First-principles data

LaCu<sub>4</sub>In [F-43m] (biaxially strained by +2% in the (001) plane) was studied in vdW-DF3-opt1, where its volume equals 16.5 Å³/atom.